Calculated properties

According to HSE06, Ge3Te4 (space group R-3m) (remark: doubtful: it includes the strain energy of another functional's geometry) has a formation energy from the elements of 0.0 eV per atom. At the SevenNet-l3i5 (machine-learned potential) level, FeCo4 (space group R-3m) shows a G_H of 49.88 GPa, an aggregate Young's modulus Y (VRH) of 135.8 GPa, a single-crystal elastic constant C11 of 331.3 GPa, a single-crystal elastic constant C12 of 113.7 GPa, a single-crystal elastic constant C13 of 53.77 GPa and a single-crystal elastic constant C33 of 367.3 GPa. At the r2SCAN+SOC level, a (100)-oriented Pd2Au2Bi surface (space group No. 127) (3.6 Å film) (remark: doubtful) shows an electronic density of states near the Fermi level (within about 0.2 eV) of 0.401 states/eV per atom. At the LDA level, a (10-10)-oriented MgYAl surface (space group No. 189) (19.0 Å film) (remark: doubtful: it includes the strain energy of another functional's geometry) shows a γ_surf of 1.5 J m⁻². According to rMS-RPBEl, CsCl-type DyCd has an electronic density of states near the Fermi level (within about 0.2 eV) of 4.620 states/eV per atom, an avg. Fermi velocity v_F of 0.943 10⁵ m/s, a near-E_F spin polarization of -82.86 % and a maximum spin magnetic moment on a single atom of 4.525 μ_B. At the BEEF-vdW level, a Cd_La center in T′-lanthanum copper oxide (1 in 10) shows an electronic density of states near the Fermi level (within about 0.4 eV) of 0.560 states/eV per atom. According to r2SCAN+rVV10, a neutral S vacancy (site 6 of 8) in ZrNb2MoS8 (space group P3m1) (36-atom cell, from the pure elements) has a defect formation energy of 3.3 eV. According to rVV10, a neutral V_Zr center in ZrPtS3Te (space group No. 156) (24-atom cell) has an electronic density of states near the Fermi level (within about 0.4 eV) of 0.538 states/eV per atom. At the HSE06 level, a Te_Se center (next to 1 Nb and 2 Zr) in a sheet of Zr2NbSe6 (1 in 18) shows an electronic density of states near the Fermi level (within about 0.4 eV) of 0.330 states/eV per atom. At the HSE06 level, a Ta_Y center (14-fold site) in Y5Ir3 (space group No. 193) (1 in 20) shows a substitutional energy of 0.8 eV. At the HSE06 level, a Cd_Mg center (site 1 of 4) in Mg9In2Sn (space group No. 123) (1 in 36) shows a substitutional energy of 0.2 eV. According to LDA, the (010) surface of Sc2Te3 (space group P21/m) (4.1 Å film) (remark: doubtful: it includes the strain energy of another functional's geometry) has a γ_surf of 0.5 J m⁻².